DFT results

We ran HSE06 on Mn incorporated on the B sublattice (Mn_B) in zinc-blende BN (charge -1, spin 5/2, about Td symmetry, nucleus: N with 4 B at 1.56 to 1.59 Å, 3.0 Å from the atom with the most spin, mean of 12 alike) and found that its ¹⁴N principal hyperfine coupling constant (smallest in magnitude) is 0.18 MHz, its nitrogen-14 hyperfine interaction tensor eigenvalue with the middle absolute value is 0.20 MHz, its principal ¹⁴N hyperfine coupling constant of largest magnitude is 0.85 MHz and its core-polarization contribution to the ¹⁴N isotropic hyperfine coupling constant is -0.05 MHz.